Compound, Case, Method, Remark, "Core-level O 1s binding energy (from the vacuum level of the adsorbate-free surface, calibrated to one measured line) [eV]", Core-level O 1s binding-energy shift (relative to the substrate's own line) [eV]
"silanol-terminated SiO2 (α-cristobalite, (101) face) with 4.9 single ≡Si–OH sites per nm²", "surface O atom (bonded to Si, and to Ga of the adsorbate; 0.4 Å below the adsorbate-free surface's top heavy atom) beside the adsorbed product of the step O-GaCl2* + Sb(SiMe3)3 → O-GaCl(Sb(SiMe3)2)* + SiMe3Cl (earlier: GaCl3 monomer binds at O-H and loses Cl as HCl), adsorption density 0.61 nm⁻²", PBEsol ΔSCF on r²SCAN+rVV10 geometries, "its lab check passed, but had no case like this; the product may have lower forms; less sure, as electrons probably drifted into a level that the hole pulls down", 536.48, -1.46
hydroxyl-covered (0001) face of alpha-Al2O3 bearing 15.3 bridged OH groups per square nanometre, "surface O atom (bonded to H and 2 Al, and to Co of the adsorbate; donating 2 H bonds to O; level with the adsorbate-free surface's top heavy atom) beside the adsorbed product of the step O-H* + CoCp(CO)2 → O-Co(CO)2* + CpH, adsorption density 0.73 nm⁻²", HSE06 ΔSCF on r²SCAN+rVV10 geometries, "its lab check passed, but had no case like this; the product may have lower forms", 536.22, 2.06